Relaxed structures from a DFT study of an SnS-type monolayer of SnTe; at +4% biaxial strain

They can include metastable forms, forms that only their symmetry keeps from distorting, and reference structures, such as a clean host or a free molecule. Many lattices were held, and may come from another functional.

A free-standing sheet (2 Sn and 2 Te atoms), relaxed in r2SCAN+rVV10:
4
Lattice="4.7893 0 0 0 4.6805 0 0 0 18" pbc="T T F"
Te 1.368 0 7.15
Sn 2.875 2.34 8.324
Sn 4.715 0 9.676
Te 1.433 2.34 10.85

A free-standing sheet (2 Sn and 2 Te atoms), relaxed in r2SCAN:
4
Lattice="4.877 0 0 0 4.6852 0 0 0 18" pbc="T T F"
Te 1.414 0 7.152
Sn 2.913 2.343 8.344
Sn 4.816 0 9.656
Te 1.438 2.343 10.848

A free-standing sheet (2 Sn and 2 Te atoms), relaxed in PBEsol:
4
Lattice="4.652 0 0 0 4.6521 0 0 0 18" pbc="T T F"
Te 1.287 0 7.155
Sn 2.815 2.326 8.281
Sn 4.558 0 9.719
Te 1.433 2.326 10.845

A free-standing sheet (2 Sn and 2 Te atoms), relaxed in LDA:
4
Lattice="4.6133 0 0 0 4.6134 0 0 0 18" pbc="T T F"
Te 1.268 0 7.177
Sn 2.807 2.307 8.274
Sn 4.505 0 9.726
Te 1.43 2.307 10.823
